Computed values

cadmium(II) chloride, freestanding sheet by DFT (PBE) → ionisation energy 8.05 eV
HfSn2SSe5, freestanding sheet by DFT (PBE) (remark: doubtful) → ionisation energy 5.95 eV
WMoSe4, freestanding sheet, +2.25% uniaxial strain along the shortest lattice vector by hybrid DFT (HSE06) → ionisation energy 5.65 eV
ZnSn3O4, sheet by HSE06@PBE (remark: doubtful) → ionisation energy 6.00 eV